DFT results

Formula & Space group & Functional & Remark & Result \\
\hline
Ho$_2$NiMnO$_6$ & P2$_1$/c, no. 14 & r²SCAN+U & - & elongation of the Wulff shape 1.01; Wulff shape flatness 1.06; area fraction of the dominant facet family in the Wulff shape 33 %; mean specific surface energy of the Wulff polyhedron 1.67 J m-2; formation energy of a 5-nanometer particle -2.765 eV per atom; ECS sphericity 0.924 \\
Sc$_4$O$_5$ & I4/m, no. 87 & r²SCAN & - & elongation of the Wulff shape 1; Wulff shape flatness 1.028; area fraction of the dominant facet family in the Wulff shape 39 %; mean specific surface energy of the Wulff polyhedron 1.21 J m-2; formation energy of a 5-nanometer particle -3.367 eV per atom; ECS sphericity 0.91 \\
CaCu2P2 & I4/mmm & r²SCAN+rVV10 & - & elongation of the Wulff shape 1; Wulff shape flatness 1.65; area fraction of the dominant facet family in the Wulff shape 91 %; mean specific surface energy of the Wulff polyhedron 0.648 J m-2; formation energy of a 5-nanometer particle -0.571 eV per atom; ECS sphericity 0.83 \\
La$_2$Si$_3$O$_9$ & P6$_3$/m, no. 176 & r²SCAN & - & elongation of the Wulff shape 1.38; Wulff shape flatness 1; area fraction of the dominant facet family in the Wulff shape 37 %; mean specific surface energy of the Wulff polyhedron 1.02 J m-2; formation energy of a 5-nanometer particle -3.229 eV per atom; ECS sphericity 0.95 \\
Y$_2$Mo$_3$Si$_4$ & Pnma, no. 62 & r²SCAN & - & elongation of the Wulff shape 1.08; Wulff shape flatness 1.012; area fraction of the dominant facet family in the Wulff shape 19 %; mean specific surface energy of the Wulff polyhedron 1.87 J m-2; formation energy of a 5-nanometer particle -0.444 eV per atom; ECS sphericity 0.95 \\
stannite-type Cu$_2$CdGeTe$_4$ & - & r²SCAN+rVV10 & - & elongation of the Wulff shape 1; Wulff shape flatness 1.14; mean specific surface energy of the Wulff polyhedron 0.511 J m-2; formation energy of a 5-nanometer particle -0.086 eV per atom; ECS sphericity 0.95 \\
Zr$_3$AlN & Cmcm, no. 63 & r²SCAN & - & elongation of the Wulff shape 1.01; Wulff shape flatness 1.051; area fraction of the dominant facet family in the Wulff shape 29 %; mean specific surface energy of the Wulff polyhedron 1.98 J m-2; formation energy of a 5-nanometer particle -0.822 eV per atom; ECS sphericity 0.95 \\
Co$_3$ZnN & Pm-3m, no. 221 & r²SCAN & - & elongation of the Wulff shape 1; Wulff shape flatness 1; area fraction of the dominant facet family in the Wulff shape 43 %; mean specific surface energy of the Wulff polyhedron 1.877 J m-2; formation energy of a 5-nanometer particle 0.101 eV per atom; ECS sphericity 0.96 \\
FeCuAl & P4/nmm, no. 129 & r²SCAN & - & elongation of the Wulff shape 1.02; Wulff shape flatness 1; area fraction of the dominant facet family in the Wulff shape 33 %; mean specific surface energy of the Wulff polyhedron 1.813 J m-2; formation energy of a 5-nanometer particle -0.026 eV per atom; ECS sphericity 0.94 \\
Ag2MgSiTe4 & I-42m, tetragonal & r²SCAN+rVV10 & with most of the surface rearranged & elongation of the Wulff shape 1; Wulff shape flatness 1.24; mean specific surface energy of the Wulff polyhedron 0.40 J m-2; formation energy of a 5-nanometer particle -0.193 eV per atom; ECS sphericity 0.913 \\
minrecordite (CaZn(CO$_3$)$_2$) & - & r²SCAN & - & elongation of the Wulff shape 1; Wulff shape flatness 1.36; area fraction of the dominant facet family in the Wulff shape 82 %; mean specific surface energy of the Wulff polyhedron 0.53 J m-2; formation energy of a 5-nanometer particle -1.954 eV per atom; ECS sphericity 0.858 \\
pyrochlore Bi$_2$Ru$_2$O$_7$ & - & r²SCAN & - & elongation of the Wulff shape 1; Wulff shape flatness 1; mean specific surface energy of the Wulff polyhedron 0.95 J m-2; formation energy of a 5-nanometer particle -1.133 eV per atom; ECS sphericity 0.96 \\
La$_{11}$V$_4$O$_{26}$ & P-1, no. 2 & r²SCAN & - & elongation of the Wulff shape 1.2; Wulff shape flatness 1.18; area fraction of the dominant facet family in the Wulff shape 33 %; mean specific surface energy of the Wulff polyhedron 0.619 J m-2; formation energy of a 5-nanometer particle -3.375 eV per atom; ECS sphericity 0.85 \\
Zr5C3Sb2 & R-3m & r²SCAN & - & elongation of the Wulff shape 1.02; Wulff shape flatness 1; area fraction of the dominant facet family in the Wulff shape 27 %; mean specific surface energy of the Wulff polyhedron 1.533 J m-2; formation energy of a 5-nanometer particle -0.722 eV per atom; ECS sphericity 0.93 \\
L12 ScAl3 & Pm-3m & r²SCAN & - & elongation of the Wulff shape 1; Wulff shape flatness 1; area fraction of the dominant facet family in the Wulff shape 55 %; mean specific surface energy of the Wulff polyhedron 1.413 J m-2; formation energy of a 5-nanometer particle -0.288 eV per atom; ECS sphericity 0.94 \\
Heusler Co$_2$NbSn & - & r²SCAN & - & elongation of the Wulff shape 1; Wulff shape flatness 1; mean specific surface energy of the Wulff polyhedron 1.736 J m-2; formation energy of a 5-nanometer particle 0.076 eV per atom; ECS sphericity 0.93 \\
ScZrOs$_2$ & Fm-3m, no. 225 & r²SCAN & with most of the surface rearranged & elongation of the Wulff shape 1; Wulff shape flatness 1; mean specific surface energy of the Wulff polyhedron 2.506 J m-2; formation energy of a 5-nanometer particle -0.223 eV per atom; ECS sphericity 0.97 \\
InGa2AlO6 & C2/c & r²SCAN & - & elongation of the Wulff shape 1.05; Wulff shape flatness 1.12; area fraction of the dominant facet family in the Wulff shape 28 %; mean specific surface energy of the Wulff polyhedron 1.183 J m-2; formation energy of a 5-nanometer particle -2.189 eV per atom; ECS sphericity 0.92 \\
Ni$_3$Pt$_{13}$ & Amm2, no. 38 & r²SCAN & - & elongation of the Wulff shape 1.012; Wulff shape flatness 1.04; mean specific surface energy of the Wulff polyhedron 1.79 J m-2; formation energy of a 5-nanometer particle 0.153 eV per atom; ECS sphericity 0.94 \\
TaCo$_2$B$_2$ & I4/mmm, no. 139 & r²SCAN & - & elongation of the Wulff shape 1; Wulff shape flatness 1.05; area fraction of the dominant facet family in the Wulff shape 45 %; mean specific surface energy of the Wulff polyhedron 3.191 J m-2; formation energy of a 5-nanometer particle -0.262 eV per atom; ECS sphericity 0.95 \\
Ca$_3$Si$_2$P$_4$ & P2$_1$/c, no. 14 & r²SCAN & - & elongation of the Wulff shape 1.01; Wulff shape flatness 1.272; area fraction of the dominant facet family in the Wulff shape 36 %; mean specific surface energy of the Wulff polyhedron 0.77 J m-2; formation energy of a 5-nanometer particle -0.898 eV per atom; ECS sphericity 0.88 \\
Mg4Ni5Sb4 & R3m & r²SCAN+rVV10 & - & elongation of the Wulff shape 1; Wulff shape flatness 1.05; area fraction of the dominant facet family in the Wulff shape 33 %; mean specific surface energy of the Wulff polyhedron 1.234 J m-2; formation energy of a 5-nanometer particle -0.208 eV per atom; ECS sphericity 0.95 \\
Ru$_2$Ir & Cmcm, no. 63 & r²SCAN+rVV10 & - & elongation of the Wulff shape 1.02; Wulff shape flatness 1.03; mean specific surface energy of the Wulff polyhedron 3.51 J m-2; formation energy of a 5-nanometer particle 0.320 eV per atom; ECS sphericity 0.95 \\
Zr$_5$Al$_2$C$_3$ & R-3m, no. 166 & r²SCAN & - & elongation of the Wulff shape 1.09; Wulff shape flatness 1; area fraction of the dominant facet family in the Wulff shape 43 %; mean specific surface energy of the Wulff polyhedron 1.89 J m-2; formation energy of a 5-nanometer particle -0.553 eV per atom; ECS sphericity 0.91 \\
Sc2CuSb4 & P-4m2 & r²SCAN+rVV10 & with most of the surface rearranged & elongation of the Wulff shape 1; Wulff shape flatness 1.08; area fraction of the dominant facet family in the Wulff shape 41 %; mean specific surface energy of the Wulff polyhedron 0.796 J m-2; formation energy of a 5-nanometer particle -0.444 eV per atom; ECS sphericity 0.95 \\
NdVGe$_3$ & P6$_3$/mmc, no. 194 & r²SCAN & - & elongation of the Wulff shape 1.01; Wulff shape flatness 1; area fraction of the dominant facet family in the Wulff shape 33 %; mean specific surface energy of the Wulff polyhedron 1.21 J m-2; formation energy of a 5-nanometer particle -0.395 eV per atom; ECS sphericity 0.96 \\
ZrCoGe & Pnma, no. 62 & r²SCAN & - & elongation of the Wulff shape 1.12; Wulff shape flatness 1.068; area fraction of the dominant facet family in the Wulff shape 28 %; mean specific surface energy of the Wulff polyhedron 1.89 J m-2; formation energy of a 5-nanometer particle -0.449 eV per atom; ECS sphericity 0.95 \\
Sc$_3$SiN$_2$ & P6$_3$/mmc, no. 194 & r²SCAN & - & elongation of the Wulff shape 1.64; Wulff shape flatness 1; area fraction of the dominant facet family in the Wulff shape 56 %; mean specific surface energy of the Wulff polyhedron 1.636 J m-2; formation energy of a 5-nanometer particle -1.458 eV per atom; ECS sphericity 0.91 \\
BiAs & R3m & r²SCAN+D4 & - & elongation of the Wulff shape 1 \\
Ni$_2$Ir & Cmcm, no. 63 & r²SCAN & - & elongation of the Wulff shape 1.01; Wulff shape flatness 1.02; mean specific surface energy of the Wulff polyhedron 2.29 J m-2; formation energy of a 5-nanometer particle 0.253 eV per atom; ECS sphericity 0.93 \\
Ta$_4$CoGe & P4/mcc, no. 124 & r²SCAN & - & elongation of the Wulff shape 1; Wulff shape flatness 1.016; mean specific surface energy of the Wulff polyhedron 2.68 J m-2; formation energy of a 5-nanometer particle 0.029 eV per atom; ECS sphericity 0.97 \\
TiGeO$_4$ & Cmmm, no. 65 & r²SCAN & - & elongation of the Wulff shape 1.32; Wulff shape flatness 1.365; area fraction of the dominant facet family in the Wulff shape 26 %; mean specific surface energy of the Wulff polyhedron 1.14 J m-2; formation energy of a 5-nanometer particle -2.464 eV per atom; ECS sphericity 0.91 \\